DFT results

OFR2 gives Zr3TaC2 in P-3m1 an electronic density of states near the Fermi level (within about 0.4 eV) of 0.745 states/eV per atom.

r2SCAN predicts that VTe (vanadium monotelluride) in Cmcm (remark: doubtful: it includes the strain energy of another functional's geometry) has an E_f of -0.54 eV atom⁻¹.

r2SCAN+rVV10 predicts that TiMo3Se2Te6 in P3m1 (biaxially strained by -1.5% in the (0001) plane) has an electronic density of states near the Fermi level (within about 0.4 eV) of 0.281 states/eV per atom, a strain-induced change in total energy of 6.033 meV per atom and a mean in-plane normal stress in the tension-positive convention of -2.440 GPa.

PBEsol gives BaAuSn3 in I4mm (biaxially strained by -1% in the (001) plane) an electronic density of states near the Fermi level (within about 0.2 eV) of 0.243 states/eV per atom, a strain-induced change in total energy of 1.322 meV per atom and a mean in-plane normal stress in the tension-positive convention of -0.788 GPa.

HSE06 predicts that Sr3Ga2As4 in C2/c (+1.6% biaxial strain in the (100) plane) has a largest Ga–ligand distance in the first coordination shell of 2.563 Å and a relative change in the (100) interplanar spacing of -1.062 %.

LDA gives CdSnAs2 (cadmium tin arsenide) in Pmn21 an electronic density of states near the Fermi level (within about 0.4 eV) of 0.118 states/eV per atom.

LDA gives Ge2Ga2Te5 in P-3m1 an electronic density of states near the Fermi level (within about 0.2 eV) of 0.353 states/eV per atom.

rVV10 gives CI2OS in P21/c a theoretical density of 3.700 g/cm^3, a mean nearest-neighbor separation of 1.793 Å, a unit-cell parameter a of 6.232 Å, a b of 11.02 Å, a cell length c of 8.226 Å and a lattice angle β of the conventional cell of 94.37 °.

r2SCAN predicts that ScInS2 in P63/mmc (+1% biaxial strain in the (10-10) plane) has an atomic volume of 22.8 Å³ per atom.

HSEsol+SOC predicts that CaLaSe2 in P4/mmm has a computed band gap of 0.00 eV.

HSE06 gives TiNb4 in I4/m (on the lattice of TiMo4) a computed band gap of 0.00 eV.

PET-OMat-S (machine-learned potential) gives MnNi5Ga6 in Immm (biaxially strained by -1% in the (001) plane) (remark: not the ground state) an atomic volume of 12.3 Å³ per atom.